Calculations on PtPdSe4 (P2/m) with AM05 yield a ΔHf of -0.28 eV/atom.
Calculations on W2CrMoN4 (P-3m1) (1 + 1 superlattice) with MACE-MPA-0 (machine-learned potential) yield a θD^el of 607.9 K.
With PBEsol, we obtain for Sc2TaNbAuAg (Cm) (1 + 1 superlattice) a calculated energy gap of 0.00 eV.
Calculations on TaWSi₂C₄ (No. 82) (1/1 SL) with PBEsol yield a volume per atom of 11.8 Å³ per atom.
Calculations on BaSrZr2O6 (Fm-3m) with PBEsol yield a CBM effective mass of 0.48 m_0.
With HSE03, we obtain for a two-dimensional (2D) nanosheet of GeSSe a calculated Eg (direct) of 1.250 eV.
With MACE-MPA-0 (machine-learned potential), we obtain for ordered HfCo₂Si₀.₅Ge₀.₅ (No. 123) (1/1 SL) a volume per atom of 13.4 Å³ per atom.
Calculations on Zr₂CN (No. 12) with PBE yield a volume per atom of 12.6 Å³ per atom.
With MACE-MPA-0 (machine-learned potential), we obtain for ordered PbSe₀.₅S₀.₅ (No. 123) (3/3 SL) a volume per atom of 28.8 Å³ per atom.
With r²SCAN+D3(BJ), we obtain for InBSb₂ (No. 115) (remark: doubtful: it includes the strain energy of another functional's geometry) a ΔHf of 0.31 eV/atom.
With HSE06, we obtain for Bi₂AlRuO₆ (No. 146) (1/1 SL) a calculated energy gap of 0.00 eV.
Measurements on AgTaO3 (perovskite type) find a density of 9.244 g/cm³ (X-ray cell volume). Calculations on silver tantalate (No. 167) with PBEsol yield a unit cell dimension a of 5.480 angstrom, a unit-cell parameter c of 13.81 angstrom, a D_calc of 9.345 g/cm^3, a mean nearest-neighbour distance of 2.067 angstrom and an average nearest-neighbor distance around Ag (CN = 3) of 2.368 angstrom.